[DFT-HSE06] K₂H₂S (#139): enthalpy of formation = -0.67 eV per atom
[SCAN+rVV10] In₂GaBAs₄ (#25) (remark: doubtful: it includes the strain energy of another functional's geometry): enthalpy of formation = -0.08 eV per atom
[DFT (LDA)] Y2SiTe (P4/mmm): enthalpy of formation = -1.09 eV per atom
[SevenNet-l3i5 (machine-learned potential)] SnPbGeTe3 (Cc): enthalpy of formation = -0.26 eV per atom
[DFT-r2SCAN] Sc₂TiPt₃ intermetallic (#71): enthalpy of formation = -1.24 eV per atom
[PET-OMat-S (machine-learned potential)] Ga₅AlPBi₅ (#156): enthalpy of formation = 0.05 eV per atom
[DFT-r2SCAN] AgCuCdGeSe₄ (#82): enthalpy of formation = -0.39 eV per atom
[AM05] Ta₂ZnC (tantalum zinc carbide) (#160) (remark: doubtful: it includes the strain energy of another functional's geometry): enthalpy of formation = -0.40 eV per atom
[optPBE-vdW] CaZn₃Al intermetallic (#107): enthalpy of formation = -0.26 eV per atom
[PET-MAD-S 1.6 (machine-learned potential)] HfTi₂AlB (hafnium titanium aluminum boride) (#123): enthalpy of formation = -0.39 eV per atom
[DFT (LDA)] Sr₂MgTeO₆ (#12) (remark: doubtful: it includes the strain energy of another functional's geometry): enthalpy of formation = -2.71 eV per atom
[DFT-HSE06] Ca₆SnO₈ (calcium tin oxide) (#225): enthalpy of formation = -2.81 eV per atom
[DFT-PBEsol] BaMgAg intermetallic (#129): enthalpy of formation = -0.20 eV per atom
[DFT-PBEsol] CdZnSn₂Sb₄ (cadmium zinc tin antimonide) (#82): enthalpy of formation = 0.00 eV per atom
[SevenNet-0 (machine-learned potential)] CoPtW₂P₄ (cobalt platinum tungsten phosphide) (#164) (remark: doubtful: it relaxed to a cell whose proportions differ from the given one's by over 8%): enthalpy of formation = -0.45 eV per atom
[vdW-DF-cx] GaAlP₂ (gallium aluminum phosphide) (#25) (remark: doubtful: it includes the strain energy of another functional's geometry): enthalpy of formation = -0.50 eV per atom
[optB88-vdW] K₂CaSnO₄ (potassium calcium tin oxide) (#10): enthalpy of formation = -2.24 eV per atom
[DFT-r2SCAN] RuPt₂ intermetallic (#139): enthalpy of formation = 0.13 eV per atom
[DFT-r2SCAN] LiCuIn2TeSe3 (Cm): enthalpy of formation = -0.73 eV per atom
[SevenNet-0 (machine-learned potential)] CdNbAu₂ intermetallic (#123): enthalpy of formation = -0.17 eV per atom
[MACE-MPA-0 (machine-learned potential)] Ti₂AlRh intermetallic (#123) (remark: doubtful: it relaxed to a cell whose proportions differ from the given one's by over 8%): enthalpy of formation = -0.58 eV per atom
[MACE-MPA-0+D3(BJ) (machine-learned potential)] LaNbO₄ (lanthanum niobium oxide) (#13): enthalpy of formation = -3.31 eV per atom
[DFT-r2SCAN] Zr₂SnN (zirconium tin nitride) (#166): enthalpy of formation = -1.17 eV per atom
[DFT-r2SCAN] Sr₂CaSe₃ (strontium calcium selenide) (#164): enthalpy of formation = -2.35 eV per atom
[DFT-PBEsol] B2Al5As4Sb3 (R3m): enthalpy of formation = 0.02 eV per atom
[DFT-r2SCAN] HfCuGe (hafnium copper germanide) (#194): enthalpy of formation = -0.48 eV per atom
[SevenNet-0 (machine-learned potential)] LuSbSe (I4/mmm): enthalpy of formation = -1.18 eV per atom
[DFT-HSE06] Ca₄Pd₄ZnAg intermetallic (#12): enthalpy of formation = -0.73 eV per atom
[WC] Ba₂Te₂SeS (#1) (remark: doubtful: it includes the strain energy of another functional's geometry): enthalpy of formation = -1.26 eV per atom
[r²SCAN-L] Hf₃C₂N (#164) (remark: doubtful: it includes the strain energy of another functional's geometry): enthalpy of formation = -1.44 eV per atom
[AM05] CrRh₅ intermetallic (#65) (remark: doubtful: it includes the strain energy of another functional's geometry): enthalpy of formation = -0.08 eV per atom
[RPA@r²SCAN] TlBiTe2 (R3m): enthalpy of formation = -0.31 eV per atom